Simulation summary

crystal  symmetry  functional  result
hexagonal perovskite barium nickelate  -  r²SCAN+U  energy separation ΔE to the next valence band 0.00 eV
YZrRu2  Fm-3m  r²SCAN  orbital-resolved DOS at EF for Y 4d (eV⁻¹ per Y atom) 0.23; orbital-resolved DOS at EF for Zr 4d (eV⁻¹ per Zr atom) 0.34; orbital-resolved DOS at EF for Ru 4d (eV⁻¹ per Ru atom) 0.32
Ag3PS3  R3c  r²SCAN  slope of Eg versus pressure -86.2 meV/GPa; computed band gap volume deformation potential 2.62 eV; computed dE_g^dir/d ln V 1.48 eV; bulk modulus (K) 30.4 GPa
Sc2FeCuC  P4/mmm  r²SCAN  closest Fe–C contact distance 1.82 Å; closest Sc–C contact distance 2.27 Å; closest Sc–Cu contact distance 2.91 Å
Cs2LaGdO4  P-3m1  r²SCAN  separation of the two highest valence bands in the VBM spin channel 0.03 eV
PtPb2  I4/mcm  r²SCAN  unscreened plasma energy of the conduction electrons 5.34 eV; lowest unscreened intraband plasma energy over electric-field directions 4.35 eV; lowest volume plasmon energy Ep 12.01 eV; negative of the ratio of the real to the imaginary part of the permittivity at 633 nm 0.43; fraction of incident sunlight absorbed by an opaque specimen 32 %; VLT (10 nm film) 18 %
Na2HgMnBr6  R3  HSE  magnitude of the largest Mn magnetic moment within atomic spheres 4.54 μ_B
LaRh2Al9  I41/amd  r²SCAN  interband imaginary permittivity ε″ at 3 eV 16; interband imaginary permittivity ε″ at 5 eV 9.5
C21H15ClO2S  P-1  r²SCAN+rVV10 shifted to the HSE06 gap  refractive index at 589 nm in a direction 34° from the a axis 1.73; b-axis refractive index at 589 nm 1.91; refractive index (589 nm, 29° from c) 2.28
Pt8As  I4/mmm  r²SCAN  C11 325 GPa; C12 191 GPa; C13 226 GPa; C33 287 GPa; C44 69.2 GPa; C66 29.6 GPa
CaCo2Ga9  P6/mmm  r²SCAN  average net Bader charge per Ca atom 1.43 e; average net Bader charge per Co atom -0.66 e; average net Bader charge per Ga atom -0.01 e
CrPdAl2  P4/mmm  r²SCAN  C11 245 GPa; C12 21.1 GPa; C13 119 GPa; C33 179 GPa; C44 113 GPa; C66 1.8 GPa